PBEsol on r²SCAN+rVV10 geometries run on freestanding rutile-type TiO2 (P42/mnm) nanosheet with (100) faces and a thickness of 6 cation layers, 2×2 cell, with 3 HCl taken up on each face per 54 Å² cell (remark: not checked against measurements; these methods wrongly put other TiO2 phases below rutile) finished: energy relative to the bulk rutile (P42/mnm) phase and free HCl at 0 K = 25.0 meV per cation